{"formula": "α-quartz SiO2", "sg": "P3_221, No. 154", "case": "Pt in an interstitial position, net charge 0 e", "xc": "r2SCAN", "O Bader charge (one atom, 2.0 Å from the defect center) [e]": -1.44, "O Bader charge (one atom, 2.1 Å from the defect center) [e]": -1.53, "Si Bader charge (one atom, 2.3 Å from the defect center) [e]": 3.14, "Si Bader charge (one atom, 2.7 Å from the defect center) [e]": 3.22, "mean Bader charge on 2 O atoms at 2.9 Å from the defect centre [e]": -1.62, "mean Bader charge on 2 O atoms at 3.0 Å from the defect centre [e]": -1.62}
{"formula": "fluorinated monoclinic HfO2(-111) surface (18.3 F/nm²)", "case": "O atom (bonded to H and C; donating an H bond to F) of intact adsorbed acetylacetone (enol), adsorption density 0.76 nm⁻²", "xc": "r2SCAN on r2SCAN+rVV10 geometries", "remark": "the surface is metastable, as it has a lower form; a bond of the surface opens", "atoms-in-molecules (AIM) charge on O in the ground state [e]": -1.20, "Bader charge of O with the core hole (hole charge included) [e]": -0.74, "ΔN_Bader of the adsorbate (core-hole state minus ground state, overestimates charge transfer)": 0.13}
{"formula": "α-Al2O3", "case": "vacancy-La pair (V_O–La_Al), net charge 0 e", "xc": "r2SCAN", "remark": "the vacancy's electrons may be shared out unevenly", "O Bader charge (one atom, 4.5 Å from the defect center) [e]": -1.67, "O Bader charge (one atom, 4.9 Å from the defect center) [e]": -1.66}